Calculated properties

According to PBEsol, Al<sub>3</sub>As<sub>2</sub>N (space group Cmc2<sub>1</sub>) (remark: doubtful) has an electron effective mass m* of 0.33 m₀.